Computed values

r2SCAN run on dimanganese nitride (Mn2N) (P4/nmm, #129) finished: density = 6.11 g/cm³, cohesive energy = 4.24 eV/atom, states at Fermi level = 0.304 per eV per atom; vs lab value: Mn2N (phase not stated): density 6.51 g/cm³ (X-ray)
r2SCAN run on La2CdO2Se2 (P42/nmc, #137) finished: density = 6.18 g/cm³, energy above competing phases = -13 meV/atom, cohesive energy = 5.47 eV/atom; vs lab value: density 6.256 g/cm³ (tetragonal, calculated from lattice parameters)
PBE run on Y2As (P-3m1, #164) finished: density = 4.72 g/cm³, cohesive energy = 4.69 eV/atom, states at Fermi level = 1.25 per eV per atom
r2SCAN+rVV10 run on AuGaTe2 (I-42d, #122) finished: density = 7.32 g/cm³, energy above competing phases = 34 meV/atom, cohesive energy = 3.19 eV/atom
r2SCAN+rVV10 run on NaPd4P2 (P42/mnm, #136) finished: density = 7.78 g/cm³, energy above competing phases = 7 meV/atom, cohesive energy = 4.25 eV/atom, states at Fermi level = 0.31 per eV per atom
r2SCAN run on defect chalcopyrite CdIn2Te4 (I-4) finished: density = 5.56 g/cm³, energy above competing phases = -18 meV/atom, cohesive energy = 2.65 eV/atom; vs lab value: density 5.88 g/cm³ (tetragonal)
r2SCAN run on Bi2CoFeO6 (P4mm) finished: density = 7.96 g/cm³, energy above competing phases = 30 meV/atom, cohesive energy = 4.47 eV/atom
r2SCAN run on PdGeF8 (C2, #5) finished: density = 4.69 g/cm³, cohesive energy = 3.42 eV/atom
r2SCAN+rVV10 run on Na2SeI6 (R-3) finished: density = 4.52 g/cm³, energy above competing phases = 40 meV/atom, cohesive energy = 2.14 eV/atom
r2SCAN run on NaCa2CmTe4 (I4/mmm, #139) finished: density = 5.52 g/cm³, energy above competing phases = 16 meV/atom, cohesive energy = 3.96 eV/atom
r2SCAN run on DyRh3PtPb (R3m, #160) finished: density = 13.68 g/cm³, energy above competing phases = 31 meV/atom, states at Fermi level = 0.47 per eV per atom
r2SCAN run on Sc3Cu3Sb4 (I-43d, #220) finished: density = 6.75 g/cm³, energy above competing phases = 50 meV/atom, cohesive energy = 4.02 eV/atom
r2SCAN+D3 run on NSO3F3 (P1, #1) finished: density = 2.40 g/cm³
vdW-DF3-opt2 run on Ge3Sb2As2Te3 (P1, #1) finished: density = 6.13 g/cm³, energy above competing phases = 45 meV/atom
r2SCAN run on LuTi4C5 (R-3m, #166) finished: density = 6.51 g/cm³, energy above competing phases = 95 meV/atom, cohesive energy = 6.90 eV/atom, states at Fermi level = 0.26 per eV per atom
r2SCAN run on SiONH (Pna21, #33) finished: density = 2.25 g/cm³, energy above competing phases = 18 meV/atom, cohesive energy = 5.27 eV/atom
r2SCAN+rVV10 run on Ti4CBi2 (Pmma) finished: density = 8.22 g/cm³, cohesive energy = 4.95 eV/atom, states at Fermi level = 0.73 per eV per atom
PBE run on GdAlSi (I41md) finished: density = 5.66 g/cm³, energy above competing phases = -16 meV/atom, cohesive energy = 4.52 eV/atom, states at Fermi level = 0.17 per eV per atom
r2SCAN run on lithium niobate (LiNbO3) (Fmm2, #42) finished: density = 2.90 g/cm³, energy above competing phases = 159 meV/atom, cohesive energy = 5.94 eV/atom; vs lab value: LiNbO3 (ilmenite, R3c): density 4.628 g/cm³ (single crystal)
r2SCAN+rVV10 run on Na2LaAuO3 (P4/mmm, #123) finished: density = 6.62 g/cm³, energy above competing phases = 20 meV/atom, cohesive energy = 4.75 eV/atom
r2SCAN+U run on Co2BO4 (Imma, #74) finished: density = 5.49 g/cm³, energy above competing phases = 267 meV/atom
PBE run on scandium arsenate (ScAsO4) (Cmmm, #65) finished: density = 4.66 g/cm³, cohesive energy = 5.35 eV/atom
r2SCAN+rVV10 run on Cs3ScCl6 (P21/c) finished: density = 3.10 g/cm³, energy above competing phases = 36 meV/atom, cohesive energy = 3.90 eV/atom
r2SCAN run on Na2CdS2 (Pbcn, #60) finished: density = 3.10 g/cm³, energy above competing phases = 24 meV/atom, cohesive energy = 2.92 eV/atom